Simulation summary

[r2SCAN+rVV10] Si0.5Ge0.5(100)-(2×1), with one H on each dimer atom, surface Si atom (bonded to Si and 2 Ge, and to Zr of the adsorbate; 0.1 Å above the adsorbate-free surface's top heavy atom) beside the adsorbed product of the step Si-H* + Zr(NMe2)4 → Si-Zr(NMe2)3* + HNMe2, coverage 0.82 per nm² (remark: one random arrangement of the alloy; the product may have lower forms): bond length d(Si-Si) = 2.38 angstrom, shortest Si–Ge bond = 2.43 angstrom, max. Si-Ge bond distance = 2.48 angstrom, bond length between surface Si and adsorbate Zr = 2.82 angstrom
[r2SCAN+rVV10] pristine C54 TiSi2(001), surface Si atom (bonded to Si and 3 Ti, and to C of the adsorbate; 0.1 Å above the adsorbate-free surface's top heavy atom) beside intact adsorbed W(CO)6, coverage 0.64 per nm² (remark: the thin slab distorts; the surface is metastable, as it has a lower form; at best metastable, as a reacted form is lower): bond length d(Si-Si) = 2.56 angstrom, shortest Si–Ti bond = 2.64 angstrom, max. Si-Ti bond distance = 2.89 angstrom, bond length between surface Si and adsorbate C = 1.93 angstrom
[r2SCAN+rVV10] H-capped Si(111) with H bonded 1:1 to the top-layer Si atoms, surface Si atom (bonded to 4 Si; 0.8 Å below the surface's top heavy atom; one of 9 alike): bond length d(Si-Si) = 2.35 angstrom